Computed values

PBE+U gives Co2WMoO8 [C2/m] a cell volume per atom of 13.8 A^3/atom.

GGA-PBE predicts that elemental lithium [Im3̄m, cubic] has a length of lattice vector a of 3.430 Å, a D_calc of 0.571 g/cm³ and a mean nearest-neighbour distance of 2.970 Å. In experiments on it, a = 3.5 Å (bcc, 298 K) and the density is 0.53 g/cm³ (bcc, 293 K).

GGA-PBE predicts that TiWC [P3m1] has a D_calc of 10.68 g/cm³, a mean nearest-neighbour distance of 2.122 Å, a length of lattice vector a of 3.008 Å, a cell length c of 4.833 Å and an average distance from the Ti site to its 3 nearest neighbors of 2.117 Å.

HSE gives ScGa2Al2N5 [Cm] (remark: doubtful: it includes the strain energy of another functional's geometry) an E − E(C2/m ordering) of -1.681 meV atom⁻¹.